According to HSE06, MgAl2Se2S2 in R-3m has a calculated smallest valence-to-conduction band separation at the same k-point of 3.29 eV and a calculated E_g^SOC of 3.25 eV.